We ran r2SCAN+SOC on Ba₂In₆Sn(101̄0) (P3̄m1) (11.7-Å-thick slab) (remark: doubtful: it includes the strain energy of another functional's geometry) and found that its surface energy per unit area is 0.4 J m⁻².

We ran DFT-PBEsol on Mg₃Ge₂(100) (P4₃2₁2) (8.0-Å-thick slab) and found that its surface energy per unit area is 0.7 J m⁻².